Simulation summary

At the r2SCAN+SOC level, Sr3AsBr3 [#221] shows a mean electron mass of 0.41 m_e.
According to GGA-PBEsol, Si2SSe3 [C2] has a mean electron mass of 0.48 m_e.
According to AM05, Zn4SSeTe2 [#160] has a mean electron mass of 0.10 m_e.
According to GGA-PBEsol, MgZnIn2F6 [#225] has a mean electron mass of 0.42 m_e.
At the r²SCAN level, Ga4AlP4Sb [Imm2] (remark: doubtful) shows a mean electron mass of 0.31 m_e.
According to r2SCAN+D3(BJ)-ATM, Al8As5Sb3 [#160] has a mean electron mass of 0.35 m_e.
According to MGGAC, LiGaTe2 [#115] (remark: doubtful) has a mean electron mass of 0.23 m_e.
At the BEEF-vdW level, Pb3ZnSeTe3 [#6] shows a mean electron mass of 0.29 m_e.
At the r²SCAN level, Mg4Te2SSe [#25] shows a mean electron mass of 0.27 m_e.
According to AM05, LiSrRhF6 [#149] (remark: doubtful) has a mean electron mass of 5.50 m_e.
At the AK13 level, AgCuIn2Se3S [#1] shows a mean electron mass of 0.15 m_e.
According to TPSS, LiSr2NSe [P4/mmm] (remark: doubtful: the gap is so narrow that the bands may be inverted) has a mean electron mass of 0.18 m_e.
According to optB88-vdW, CaLa2ZrO6 [#148] (remark: doubtful) has a mean electron mass of 4.12 m_e.
At the rVV10 level, SrCaSc2N2O2 [#6] shows a mean electron mass of 0.47 m_e.
At the HSE level, Na4LiInO4 [#5] shows a mean electron mass of 0.41 m_e.
At the DFT-LDA level, Sn4RuP4 [P1] shows a mean electron mass of 0.22 m_e.
According to SCAN, Ag2AuTeSe3Br [#8] has a mean electron mass of 0.12 m_e.
At the r²SCAN level, Zn4Se3Te [#8] shows a mean electron mass of 0.13 m_e.
At the r²SCAN level, Ag3TaSe2Te2 [#35] shows a mean electron mass of 1.02 m_e.
According to r²SCAN, BaCaBiTaO6 [#146] (remark: doubtful) has a mean electron mass of 1.17 m_e.
According to r²SCAN, K2PbBr4 [#12] has a mean electron mass of 0.64 m_e.
At the TM level, NaBaAgSnSe4 [#82] shows a mean electron mass of 0.23 m_e.
According to GGA-PBEsol, MgAs2 [I4122] has a mean electron mass of 0.12 m_e.
At the r²SCAN level, CaGeBr4 [C2/m] shows a mean electron mass of 0.50 m_e.
According to HLE16, InGa2AlO6 [#148] has a mean electron mass of 0.35 m_e.
According to DFT-LDA, PbB2SnO6 [#148] has a mean electron mass of 0.52 m_e.
At the DFT-LDA level, In3AlP3Sb [#160] (remark: doubtful: the gap is so narrow that the bands may be inverted) shows a mean electron mass of 0.05 m_e.
At the mBEEF level, ZnTiF6 [#12] (remark: doubtful) shows a mean electron mass of 7.39 m_e.
According to BEEF-vdW, GaAl3P2Sb2 [#8] has a mean electron mass of 0.20 m_e.
At the r²SCAN level, CsKNb2O6 [R3m] shows a mean electron mass of 1.49 m_e.
At the rVV10 level, Cd4Br3Cl5 [#6] shows a mean electron mass of 0.30 m_e.
According to BLYP, ZrRhP [F-43m] (remark: doubtful) has a mean electron mass of 0.42 m_e.